DFT results

Compound	Symmetry	Case	Functional	ΔE_sub [eV]
Cl₄K₂RbTl	P2/m	S at the Cl position (S_Cl) (next to 3 K, 1 Rb and 2 Tl), 1-in-16 replacement	MACE-MPA-0 (machine-learned potential)	2.58